Simulation summary

r2SCAN+rVV10 run on Al2SbAs (P-4m2), (112) surface finished: ionisation energy = 5.3 eV
r²SCAN run on V2O3(SO4)2 (C2/c) finished: G = 23 GPa, Young's modulus = 57 GPa
HSE run on Mg2Ge2SbP3 (C2) finished: calculated smallest valence-to-conduction band separation at the same k-point = 1.62 eV, calculated electronic band gap Eg with SOC included = 1.58 eV, density ρ = 3.53 g/cc, energy relative to competing phases = 70 meV per atom
the study of adsorption in HSE06+D4 (starting from r2SCAN's structures) run on scheelite hafnium germanate (001) surface finished: ΔE_ads(CO) at the HSE06-D4 level = -0.39 eV